We ran r2SCAN ΔSCF on r2SCAN+rVV10 geometries on a C atom (in a molecule with no bond to the surface; bonded to 3 H and N; one of 8 alike) of intact adsorbed Sn(NMe2)4 on amorphous SiO2 with a surface Si-CH3 density of 4.1 nm⁻² (coverage 0.69 per nm²) (remark: its lab check passed, but had no case like this; one small patch, and a learned potential made the glass) and found that its C 1s XPS binding energy referred to the vacuum level of the surface before adsorption and calibrated to a single measured peak is 290.39 eV.

We ran RPBE ΔSCF on r2SCAN+rVV10 geometries on a C atom (bonded to H and 2 C) of intact adsorbed acetylacetone (enol) on bare Al(111) surface (coverage 0.91 per nm²) (remark: its lab check passed, but had no case like this) and found that its C 1s BE (vs. EF, one-point calibration to experiment) is 284.08 eV.

We ran RPBE ΔSCF on r2SCAN+rVV10 geometries on a C atom (in C8H10O2Ru; bonded to O and Ru, and to 3 Ru of the surface; one of 2 alike) of the adsorbed product of the step Ru(dmbd)(CO)3 → Ru(dmbd)(CO)2* + CO* (dmbd = 2,3-dimethylbutadiene) on bare Ru(0001) surface (coverage 0.99 per nm²) (remark: its lab check passed, but had no case like this; the product may have lower forms) and found that its C 1s BE (vs. EF, one-point calibration to experiment) is 285.18 eV.

We ran HSE06 ΔSCF on r2SCAN+rVV10 geometries on a C atom (bonded to H and 3 F) of gaseous trifluoromethane (CHF3) (isolated molecule) and found that its C 1s XPS binding energy on the vacuum scale with single-line experimental calibration is 299.25 eV and its C 1s binding energy shift relative to C bonded to 4 H in gas-phase CH4 is 8.41 eV.

We ran HSE06 ΔSCF on r2SCAN+rVV10 geometries on a C atom (bonded to 3 H and C) of gaseous (ethyldimethylamine)trihydridoaluminium (AlH3(NEtMe2)) (isolated molecule) (remark: its lab check passed, but lacked some of these elements) and found that its C 1s XPS binding energy on the vacuum scale with single-line experimental calibration is 290.98 eV and its C 1s binding energy shift relative to C bonded to 4 H in gas-phase CH4 is 0.14 eV.

We ran PBEsol ΔSCF on r2SCAN+rVV10 geometries on a C atom (bonded to H, 2 C and Mg; one of 5 alike) of intact adsorbed MgCp2 on bare NiSi(010), in the setting Pnma, whose b is the shortest axis (coverage 0.89 per nm²) (remark: its lab check passed, but had no case like this; the thin slab distorts; the surface is metastable, as it has a lower form; partly dissociated, with a bond stretched by over 18%; at best metastable, as a reacted form is lower; a charge-transfer final state, so the main line may lie higher) and found that its C 1s BE (vs. EF, one-point calibration to experiment) is 284.42 eV.

When a C atom (bonded to 2 C and O, and to N of the surface) of intact adsorbed acetylacetone (enol) on clean β-Si3N4(0001) surface (coverage 0.67 per nm²) is calculated with r2SCAN ΔSCF on r2SCAN+rVV10 geometries (remark: its lab check passed, but had no case like this; the surface is metastable, as it has a lower form; at best metastable, as a reacted form is lower), the C 1s XPS binding energy referred to the vacuum level of the surface before adsorption and calibrated to a single measured peak is 293.80 eV.

When a C atom (in C2H3O2, which has no bond to the surface; bonded to 2 O and C) of reacted acetic acid (split into C2H3O2 (with no bond to the surface) and H (on N)) on AlN(0001), with NH2 on three in four of the top Al atoms and NH3 on the rest (coverage 1.00 per nm²) is calculated with r2SCAN ΔSCF on r2SCAN+rVV10 geometries (remark: its lab check passed, but had no case like this; the slab has an unscreened polarization field; the slab's own field lowers the top's lines by roughly 0.55 eV against the substrate's; other products may be lower), the C 1s XPS binding energy referred to the vacuum level of the surface before adsorption and calibrated to a single measured peak is 291.62 eV.